Simulation summary

formula; symmetry; case; method; remark; result
M'-LuTaO4; -; Ti at the Ta position; r2SCAN with HSE06 band edges; -; Franck–Condon relaxation energy on electron trapping by the 0 charge state 1.17 eV
ordered Ba0.5Sr0.5O; R-3m, #166; K at the Ba position; r2SCAN with HSE06 band edges; -; "Franck–Condon relaxation energy on electron trapping by the 0 charge state 0.75 eV; average vibrational quantum for electron capture by a centre of charge 0 36 meV; lower bound on the HR factor for electron capture at charge 0 20.8; classical electron capture barrier for charge state 0 2.20 eV; free-to-bound emission peak (radiative electron capture, initial q = 0) 2.57 eV"
Ba4B2ON4; Cmce, #64; C at the N position; r2SCAN with HSE06 band edges; -; Franck–Condon relaxation energy on electron trapping by the 0 charge state 0.59 eV
Sr3(BO3)P; P63/mmc; Be on B's site; r2SCAN with HSE06 band edges; further charges may be stable; "Franck–Condon relaxation energy on electron trapping by the 0 charge state 0.37 eV; average vibrational quantum for electron capture by a centre of charge 0 44 meV; lower bound on the HR factor for electron capture at charge 0 8.4; classical electron capture barrier for charge state 0 3.04 eV; free-to-bound emission peak (radiative electron capture, initial q = 0) 2.11 eV; PL band width W(300 K) for electron capture by the 0 state 0.36 eV"